DFT results

When the reaction GeH3SiH3(g) → GeH3* + SiH3* (dissociative adsorption) at the two atoms of one dimer (bare Si and bare Si) on otherwise Cl-covered Si(001)-2×1 (2.36 nm² cell) is calculated with r2SCAN+rVV10 (remark: its k-points omit Γ, so the gap may be too wide), the energy of the slab's highest occupied state with respect to vacuum prior to reaction is -6.07 eV and the vacuum-referenced LUMO level of the slab prior to the reaction is -4.90 eV.
When the reaction O-Sn(NMe2)(OH)2* + H2O → O-Sn(OH)3* + HNMe2 (co-reactant's ligand exchange; following O-H* + Sn(NMe2)4 → O-Sn(NMe2)3* + HNMe2 and then O-Sn(NMe2)3* + H2O → O-Sn(NMe2)2(OH)* + HNMe2 and then O-Sn(NMe2)2(OH)* + H2O → O-Sn(NMe2)(OH)2* + HNMe2; the grafted Sn is bonded to one O of the surface) on α-cristobalite SiO2(101) with 4.9 single silanols per nm² (1.63 nm² cell) is calculated with r2SCAN+rVV10, the energy of the slab's highest occupied state with respect to vacuum prior to reaction is -5.86 eV, the vacuum-referenced LUMO level of the slab prior to the reaction is -2.40 eV and the outward dipole moment of the cell at the transition state relative to the unreacted surface is 0.07 e Å.